Mg$_2$Ag$_3$Ga [#10] was studied in DFT (r2SCAN), where its C$_{11}$ equals 133 GPa, its C$_{12}$ equals 70.8 GPa, its C$_{13}$ equals 27.6 GPa, its C$_{22}$ equals 82.0 GPa, its C$_{23}$ equals 69.4 GPa and its C$_{33}$ equals 121 GPa.
La$_2$WN$_3$ [#71] was studied in DFT (r2SCAN), where its C$_{44}$ equals 91.4 GPa, its C$_{55}$ equals 61.1 GPa and its C$_{66}$ equals 75.3 GPa.
Within DFT (r2SCAN), La$_2$HfO$_5$ [#15] is found to have a C$_{44}$ of 85.0 GPa, a C$_{55}$ of 62.3 GPa, a C$_{66}$ of 43.8 GPa, a C$_{15}$ of -0.7 GPa, a C$_{25}$ of -9.7 GPa and a C$_{35}$ of -18.4 GPa.
GdOs$_2$B$_2$ [#70] was studied in DFT (r2SCAN), where its C$_{44}$ equals 44.6 GPa, its C$_{55}$ equals 47.3 GPa and its C$_{66}$ equals 99.4 GPa.
Ag$_5$Al$_7$ [#25] was studied in DFT (r2SCAN), where its C$_{11}$ equals 150 GPa, its C$_{12}$ equals 84.1 GPa, its C$_{13}$ equals 71.1 GPa, its C$_{22}$ equals 151 GPa, its C$_{23}$ equals 71.7 GPa and its C$_{33}$ equals 150 GPa.
Within DFT (r2SCAN), SrRuIrGe2 [I-4m2] is found to have a C$_{11}$ of 213 GPa, a C$_{12}$ of 74.7 GPa, a C$_{13}$ of 56.3 GPa, a C$_{33}$ of 121 GPa, a C$_{44}$ of 64.0 GPa and a C$_{66}$ of 90.8 GPa.
C9H10NO9Tb [P-1] was studied in r²SCAN+rVV10, where its C$_{11}$ equals 26.4 GPa, its C$_{12}$ equals 16.1 GPa, its C$_{13}$ equals 11.9 GPa, its C$_{22}$ equals 34.2 GPa, its C$_{23}$ equals 13.7 GPa and its C$_{33}$ equals 73.4 GPa.
Within DFT (r2SCAN), Y2WCrC3 (yttrium tungsten chromium carbide) [Cm] is found to have a C$_{46}$ of 16.8 GPa.
Within r²SCAN+rVV10, La$_3$IrS$_2$ [#71] is found to have a C$_{44}$ of 29.2 GPa, a C$_{55}$ of 43.3 GPa and a C$_{66}$ of 30.9 GPa.
Within DFT (r2SCAN), Ca$_8$Pt$_2$Sb [#12] is found to have a C$_{11}$ of 61.5 GPa, a C$_{12}$ of 24.1 GPa, a C$_{13}$ of 22.0 GPa, a C$_{22}$ of 70.6 GPa, a C$_{23}$ of 19.4 GPa and a C$_{33}$ of 49.9 GPa.
La$_3$Mg$_2$Al [#164] was studied in DFT (r2SCAN), where its C$_{11}$ equals 81.4 GPa, its C$_{12}$ equals 21.2 GPa, its C$_{13}$ equals 12.0 GPa, its C$_{33}$ equals 93.4 GPa, its C$_{44}$ equals 20.7 GPa and its C$_{14}$ equals 13.3 GPa.
La$_2$O$_2$(O$_2$) [#71] was studied in DFT (r2SCAN), where its C$_{44}$ equals 4.4 GPa, its C$_{55}$ equals 43.8 GPa and its C$_{66}$ equals 47.9 GPa.